Calculated properties

Task: estimate the HSE06+SOC result for the interface of Al0.375Ga0.625As0.0625Sb0.9375 with InxAl1−xAs (x = 0.875), pseudomorphic on InP(001).
Answer: band offset CBM(In0.875Al0.125As) − CBM(Al0.375Ga0.625As0.0625Sb0.9375) -0.935 eV, band offset VBM(Al0.375Ga0.625As0.0625Sb0.9375) − VBM(In0.875Al0.125As) 0.628 eV, calculated E_g(Al0.375Ga0.625As0.0625Sb0.9375) 0.907 eV and calculated E_g(In0.875Al0.125As) 0.600 eV